Computed values

Calculations on the reaction AsH3(g) → AsH2* + H* (dissociative adsorption) at the two atoms of one dimer (bare Si and bare Si) on clean Si(001)-2×1, strained by +1.5% in its plane (2.44 nm² cell) with RPBE//r²SCAN+rVV10 (remark: r2SCAN+rVV10 missed its lab check on barriers) yield an E_a (relative to the adsorbed state) of 0.50 eV, a relative energy of the transition state (zero = separated reactants) of 0.05 eV and a reverse activation energy of 1.98 eV.
Calculations on the reaction O-[C4H12NSi]* + Hf(OtBu)4 → O-Hf(OtBu)3* + [C4H12NSi]OtBu (Hf(OtBu)4 = tetrakis(tert-butoxo)hafnium) at a full inhibitor layer of bis(dimethylamino)dimethylsilane (bound by SiMe2(NMe2)2 + H* → SiC4H12N* + C2H7N; 2.1 per nm²) on a-SiO₂ with a surface OH coverage of 4.1 per nm² (surface cell area 1.45 nm²) with r²SCAN+rVV10 (remark: not checked against measurements; crowded by its periodic images; one patch of a glass that a learned potential made; the slab has a lower form) yield an activation energy E_a referenced to the adsorbed state of 2.94 eV.
Calculations on the etch step (*GeH)(*Si)2SiH + HF(g) → (*Si)2SiHF + *GeH2 (HF breaking the Si-Ge dimer bond) on H-terminated Si₀.₅Ge₀.₅(100)-(2×1) with one H per dimer atom (attack on the 2.46 Å bond of Si, initial distances to H, Si, Si and Ge of 1.49, 2.35, 2.36 and 2.46 Å respectively, 1.22 nm² slab cell) with rev-vdW-DF2//r²SCAN+rVV10 (remark: r2SCAN+rVV10 missed its lab check on barriers; one random arrangement of the alloy) yield a forward barrier from the adsorbed state of 1.27 eV, a transition state energy E_TS referenced to the free reactants of 1.11 eV and a reverse activation energy of 2.18 eV.